Within MACE-MPA-0 (machine-learned potential), MnSnNP (space group P3m1) (+0.5% uniaxial strain along [1-100]) is found to have a volume of 16.8 Å³/atom.
Within PBEsol, MgCdZnO3 (magnesium cadmium zinc oxide) (space group P21, #4) (+3% isotropic strain within the (001) plane) (remark: doubtful: it relaxed to a cell whose proportions differ from the given one's by over 8%) is found to have a hole mass (harmonic mean over directions) of 1.503 m_e, an energy relative to the unstrained cell of 6.281 meV/atom and a mean in-plane stress, positive in tension of 1.964 GPa.